Simulation summary

Compound & Space group & Functional & net magnetic moment μ [μB per atom] \\
\hline
In5CoCe & P4/mmm, no. 123 & r2SCAN & 0.00 \\
PdK$_2$S$_2$ & Immm, no. 71 & HSE06+D3 & 0.00 \\
Fe$_2$YSrO$_5$ & P4/mmm, no. 123 & r2SCAN & 0.00 \\
CuTlF$_3$ & Pm-3m, no. 221 & r2SCAN & 0.20 \\